DFT results

FePd4Cu4 [I4/mmm] by r2SCAN → absorption of a small sphere in water (400 to 700 nm) 16 μm²/μm³, absorption of a small sphere in water (700 to 1350 nm) 4.1 μm²/μm³
Al$_7$Ca$_3$Mg$_2$ [R$\bar{3}$m] by r2SCAN → mean Bader basin volume (Ca) 15.2 Å³, mean Bader basin volume (Mg) 7.9 Å³, mean Bader basin volume (Al) 27.9 Å³
Pd15Bi4Sb [P4/mmm], 121Sb Mössbauer spectrum by r2SCAN → isomer shift against InSb (Sb) 0.75 mm/s, quadrupole coupling (Sb) 0.50 mm/s, field gradient Vzz (Sb) -1.14 ×10²¹ V/m², field gradient's asymmetry (Sb) 0.00
HgO$_2$Sr [R$\bar{3}$m] by HSE06 → calculated least direct gap 4.23 eV, calculated band gap with spin-orbit coupling 3.95 eV, calculated least direct gap with spin-orbit coupling 4.16 eV
Fe$_4$NiO$_8$Zn [R3m] by r2SCAN+U → effective density of valence states at 300 K 1.4e+21 per cm³, distance to the next valence band of its spin 0.00 eV, distance to the valence top of the other spin 0.60 eV
NbNi$_2$Rh [Pmmn] by r2SCAN → states at the Fermi level 0.36 per eV per atom
Ir$_2$Pt$_4$Rh$_3$ [C2/m] by r2SCAN → plasma frequency 6.25 eV, rms Fermi velocity 3.87 ×10⁵ m/s, resistivity times mean free path 5.31 ×10⁻¹⁶ Ω m², lowest plasma frequency 5.66 eV, highest plasma frequency 6.67 eV, resistivity times mean free path along best axis 4.80 ×10⁻¹⁶ Ω m²
Ag$_4$Cl$_2$Te [Cc] by r2SCAN+rVV10 → volume 23 Å³ per atom
C$_{12}$H$_{10}$N$_2$O [Pc] by r2SCAN+rVV10 → elastic constant (C44) 14.8 GPa, elastic constant (C55) 6.3 GPa, elastic constant (C66) 8.8 GPa, elastic constant (C15) 3.8 GPa, elastic constant (C25) -2.2 GPa, elastic constant (C35) 0.0 GPa
IrSc$_2$Sn [P4/mmm] by r2SCAN → shear modulus 42.1 GPa, Young's modulus 111 GPa, Poisson ratio 0.32, density 8.46 g/cm³, hydrostatic bulk modulus 101 GPa, universal anisotropy index 0.60
Al$_3$Ni$_2$Pt [P$\bar{3}$m1] by r2SCAN → mean Bader charge (Ni) -1.38 e, mean Bader charge (Pt) -3.19 e, mean Bader charge (Al) 1.98 e
In2Ta3Se6 [P-6m2] by r2SCAN+rVV10 → unscreened plasma energy of free electrons 1.87 eV, least unscreened plasma energy over polarisations 1.28 eV, lowest plasmon 19.86 eV, sunlight absorbed by an opaque piece 60 %, daylight through a 10 nm film 38 %, width of hyperbolic range 0.00 eV
LaCo2Zn [R-3m] by r2SCAN → mean Bader charge (La) 1.31 e, mean Bader charge (Co) -0.52 e, mean Bader charge (Zn) -0.26 e
Br$_6$NiRb$_2$ [Fm$\bar{3}$m] by r2SCAN+U+rVV10 → unscreened plasma energy of free electrons 1.62 eV, lowest plasmon 1.46 eV, width of clear window above plasmon 0.77 eV, sunlight absorbed by an opaque piece 73 %, daylight through a 10 nm film 83 %, mean interband ε2 from 800 to 2500 nm 8.3
ScAuGe [P-6m2] by r2SCAN → electrons per atom (filled shells, Ge 4p) 3.3, band centre from the Fermi level (filled shells, Ge 4p) -4.15 eV
Ca$_3$Ge$_3$In$_2$ [Cmcm] by r2SCAN → unscreened plasma energy of free electrons 1.97 eV, least unscreened plasma energy over polarisations 1.68 eV, lowest plasmon 12.90 eV, sunlight absorbed by an opaque piece 47 %, daylight through a 10 nm film 16 %, width of hyperbolic range 0.00 eV
B$_2$CFe$_2$NY$_2$ [P4mm] by r2SCAN → states at the Fermi level per eV per atom of its element (Y 4d) 0.17, states at the Fermi level per eV per atom of its element (Fe 3d) 0.50, states at the Fermi level per eV per atom of its element (B 2p) 0.15, states at the Fermi level per eV per atom of its element (C 2p) 0.18, states at the Fermi level per eV per atom of its element (N 2p) 0.064
Tl3TbBi2Te6 [C2/m] by HSE06 (remark: 4f levels left out) → calculated least direct gap 1.41 eV
IrMn$_4$W [F$\bar{4}$3m] by r2SCAN → elastic constant (C11) 347 GPa, elastic constant (C12) 116 GPa, elastic constant (C44) 117 GPa
AlTi$_3$ [I4/mmm] by r2SCAN → formation energy -0.3 eV per atom; vs experiment: AlTi3 (P63/mmc): formation enthalpy -23.5 kcal/mol (298 K)
ordered Cs₁.₅Na₀.₅US₃ [C2/m, monoclinic] by r2SCAN+rVV10 → formation energy -1.7 eV per atom
Fe$_2$GeO$_5$ [P$\bar{1}$] by r2SCAN+U shifted to the HSE06 gap → refractive index at 589 nm (nearly perpendicular to the ac plane) 2.11, refractive index at 589 nm (at 34° from c) 2.14, refractive index at 589 nm (at 34° from a) 2.21
BiO$_6$Pr$_3$ [R$\bar{3}$] by r2SCAN → electron effective mass 7.40 electron masses
La3Co2Ga2 [Immm] by r2SCAN → field gradient Vzz (Co) -4.67 ×10²¹ V/m², field gradient's asymmetry (Co) 0.69, quadrupole coupling size (Co) 47.5 MHz, highest NQR line (Co) 9.65 MHz, field gradient Vzz (Ga) -4.44 ×10²¹ V/m², field gradient's asymmetry (Ga) 0.38